optB88-vdW run on Pt2Pd3Cu (P4/mmm), (101) surface plane, 10.7 Å film (remark: doubtful: it includes the strain energy of another functional's geometry) finished: γ_surf = 1.89 J/m2
hybrid DFT (HSE06) run on HfH2Se2 (C2/m), (010) surface, 11.4 Å film finished: γ_surf = 0.43 J/m2
EAM (force field) run on Fe2Co (Fmmm), (001) surface, 5.9 Å film finished: γ_surf = 1.53 J/m2
DFT (r2SCAN) run on Sc2AgGa (P4/mmm), (110) surface plane, 4.7 Å film finished: γ_surf = 1.25 J/m2
PET-OMAD-S (machine-learned potential) run on CaPb (P4/mmm), (110) surface, 5.0 Å film finished: γ_surf = 0.41 J/m2
DFT-PBEsol run on SrCuBi (P63/mmc), (11-20) surface plane, 9.2 Å film finished: γ_surf = 0.77 J/m2
DFT (r2SCAN) run on Ba2Rh2Zn (R-3m), (11-20) surface plane, 8.9 Å film finished: γ_surf = 0.65 J/m2
DFT-PBEsol run on Nb2MoCo (Fm-3m), (110) surface, 4.4 Å film finished: γ_surf = 2.52 J/m2
optPBE-vdW run on InAl3AsSb3 (Cm), (010) surface, 4.3 Å film (remark: doubtful: it includes the strain energy of another functional's geometry) finished: γ_surf = 0.50 J/m2
hybrid DFT (HSE06) run on CaLa2Pd (Pnma), (110) surface plane, 9.0 Å film (remark: doubtful: it includes the strain energy of another functional's geometry) finished: γ_surf = 0.93 J/m2
PET-MAD-S 1.6 (machine-learned potential) run on CdHg2S3 (Cmc21), (100) surface, 18.6 Å film finished: γ_surf = 0.20 J/m2
vdW-DF2 run on Sc3CoIn2 (P4/mmm), (110) surface plane, 9.0 Å film (remark: doubtful: it includes the strain energy of another functional's geometry) finished: γ_surf = 0.99 J/m2
hybrid DFT (HSE06) run on NbAuAl (P-6m2), (11-20) surface plane, 10.9 Å film (remark: doubtful: it includes the strain energy of another functional's geometry) finished: γ_surf = 1.78 J/m2
DFT (r2SCAN) run on ZrPdGe (Pnma), (001) surface plane, 3.8 Å film finished: γ_surf = 2.02 J/m2
AM05 run on YScN2 (I41/amd), (110) surface plane, 13.3 Å film (remark: doubtful: it includes the strain energy of another functional's geometry) finished: γ_surf = 2.29 J/m2
DFT-PBEsol run on TiSiC2 (R3m), (11-20) surface plane, 4.8 Å film finished: γ_surf = 2.38 J/m2
vdW-DF-cx run on La2PdCu (Amm2), (010) surface, 3.9 Å film (remark: doubtful: it includes the strain energy of another functional's geometry) finished: γ_surf = 1.31 J/m2
DFT-PBEsol run on TlNi3O6 (C2/m), (010) surface, 12.7 Å film (remark: doubtful) finished: γ_surf = 1.08 J/m2
DFT (r2SCAN) run on yttrium niobate (YNbO4) (P2/c), (010) surface plane, 5.4 Å film finished: γ_surf = 1.43 J/m2
DFT-PBEsol run on Y4RuCu2Zn (R-3m), (11-20) surface, 9.7 Å film finished: γ_surf = 1.19 J/m2
WC run on CsAuClF2 (C2/m), (010) surface, 9.8 Å film (remark: doubtful: it includes the strain energy of another functional's geometry) finished: γ_surf = 0.21 J/m2
DFT (r2SCAN) run on Ga2Al3P5 (R3m), (11-20) surface plane, 3.9 Å film finished: γ_surf = 0.78 J/m2
MACE-MPA-0 (machine-learned potential) run on Sc2ZnN (Cmcm), (001) surface plane, 13.3 Å film finished: γ_surf = 1.34 J/m2
DFT-PBEsol run on Ce2Ni2Sn (Immm), (010) surface plane, 8.6 Å film finished: γ_surf = 1.25 J/m2